Computed values

r2SCAN meta-GGA gives GaAl$_{3}$N$_{4}$ [Pm] (ordered Pm structure with 42% unlike-atom pairs) an atomic volume of 10.6 Å3/atom.
MACE-MPA-0 (machine-learned potential) gives Sr$_{3}$HfTi$_{2}$O$_{9}$ [P-3m1] ((0001) plane strained biaxially by +3%) an atomic volume of 13.4 Å3/atom.
optB88-vdW predicts that TaNb3S8 [P-6m2] has an atomic volume of 20.0 Å3/atom.
DFT-LDA predicts that AlInGa6As8 [I-42m] has an atomic volume of 22.8 Å3/atom.